| compound | symmetry | system | theory | ionisation energy [eV] |
|---|---|---|---|---|
| Ba2Mn2Sb2O | P63/mmc | (0001) surface, ending in BaO over Mn, from the bulk band edges | r2SCAN+rVV10 | 1.90 |